Calculated properties

r²SCAN+rVV10 with HSE06 band edges predicts that an Al(100)/c-BN(110) stack (remark: this method failed a lab check: a barrier's change between two metals on one substrate) has an electron barrier of 3.07 eV and a hole barrier of 2.72 eV.
r²SCAN+rVV10 predicts that rock-salt HfN in Fm-3m has a work of adhesion to sapphire(0001) by r2SCAN+rVV10 of 1.60 J/m².
r²SCAN+rVV10 with HSE06 band edges predicts that Fm-3m Pt(100) on P21/c NdCuS2(011) (remark: this method failed a lab check: a barrier's change between two metals on one substrate; 4f levels left out) has an electron barrier of 1.14 eV and a hole barrier of 0.927 eV.
r²SCAN+rVV10 predicts that Fm-3m TaN(100) on Fm-3m Na2Se(111), fit 2 has a shortest distance across of 2.39 Å and an interface dipole of 1.06 eV.
r²SCAN+rVV10 gives P63/mmc Ti(0001) on R-3m Bi(0001) a work of separation of 1.81 J/m², a shortest distance across of 2.68 Å and a contact potential of 0.522 eV.
r²SCAN+rVV10 predicts that a film of BaAu2P4(001) on InOF(100) has a shortest distance across of 2.10 Å.
r²SCAN+rVV10 predicts that P63/mmc AgCoO2(0001) on P63/mmc WSe2(0001) has a work of separation of 0.916 J/m², a shortest distance across of 2.43 Å and an interface dipole of -0.0178 eV.
r²SCAN+rVV10 predicts that a film of Na(110) on Er(10-11) has a work of separation of 1.04 J/m², a shortest distance across of 3.48 Å and a contact potential of -0.403 eV.
r²SCAN+rVV10 gives Au(001) on B2O3(01−11) (trigonal boria structure) a spacing of 2.71 Å.
r²SCAN+rVV10 with HSE06 band edges gives a SrGa4O7(100)/CdAs2(110) junction a valence offset (film less substrate) of -2.61 eV and a conduction offset (film less substrate) of 0.858 eV.
r²SCAN+rVV10 with HSE06 band edges predicts that a Cd(10-10)/PdSe2(001) stack (remark: this method failed a lab check: a barrier's change between two metals on one substrate) has a hole barrier of 0.464 eV.
r²SCAN+rVV10 gives a film of rhombohedral BaTiO3(11-20) on K3P(10-10) a work of separation of 0.467 J/m², a shortest distance across of 2.64 Å and an interface dipole of 1.50 eV.